Computed values

According to rev-vdW-DF2//r2SCAN+rVV10, the reaction Al* + F* + Hhfac(g) → Al(hfac)* + HF(g) at a top Al atom (originally bonded to 5 F) on α-AlF3(01-12) at its fivefold site (1.92 nm² cell) (remark: not checked against measurements) has a ΔE_rxn for the ligand-uptake step of -0.86 eV.

At the r2SCAN+rVV10 level, the reaction Hf(OCH3)* + F* + Si(CH3)3(OCH3)(g) → Hf(OCH3)2* + SiF(CH3)3(g) at a top Hf atom (originally bonded to 6 F) on amorphous HfF4 (1.39 nm² cell) (remark: not checked against measurements; one site of one small amorphous model) shows a ΔE_rxn for the ligand-uptake step of -0.47 eV.